Computed values

Formula; Symmetry; Case; Method; Remark; Result
GaScAl2O6; No. 44; P(O) (next to 2 Al and 1 Sc), 1 out of 24; rSCAN; -; "total spin moment per cell 1 Bohr magnetons; largest single-site spin moment (m_max) 0.306 Bohr magnetons"
(100) W2CoB2 surface; No. 71; film 9.5 angstroms in thickness; RPBE; doubtful: it includes the strain energy of another functional's geometry; surface formation energy 3.77 J/m^2
Al5InAs6; Cm; (010) surface, 12.2 Å film; revPBE; -; electron affinity 4.04 eV
GaAl5N6; No. 8; neutral V(Al) (site 5 of 5), supercell of 36 atoms; mBJ; -; "computed largest energy gap near the Fermi level 2.657 eV; computed energy separation between the highest filled and lowest empty states 0.906 eV"